First-principles data

r2SCAN predicts that Ti(Hf) in Hf [P6₃/mmc] has a μ(Ti) of 0 Bohr magnetons, a relaxation volume of -4.8 Å³ and a minimum Ti-Hf distance of 3.09 Å.